First-principles data

Calculations on surface decomposition of SiHF3* to SiF3* + H* on the Si termination of Mo3Si(110) with harmonic transition-state theory on rev-vdW-DF2 (remark: this method missed its lab check on barriers) yield a log10(kf/s⁻¹) at 200 °C of 13.0, a log10(kf/s⁻¹) at 300 °C of 13.1, a log10(kf/s⁻¹) at 400 °C of 13.1, a log₁₀(k_−1/s⁻¹), reverse step, per site with θ = 1 for each reacting adsorbate, T = 300 °C of 12.6 and a log10 of the reactive sticking coefficient at 300 °C of 0.0.

With DD-RSH-CAM, we obtain for a substitutional Na impurity at the Ga site (Na_Ga) in zinc-blende GaAs (remark: spin-orbit coupling matters here, and is left out; may be too deep) a trap level Et − Ev (-/0) of 0.40 eV, a trap depth Ec − Et (-/0) of 1.18 eV, a trap level Et − Ev (2-/-) of 0.77 eV and a trap depth Ec − Et (2-/-) of 0.80 eV.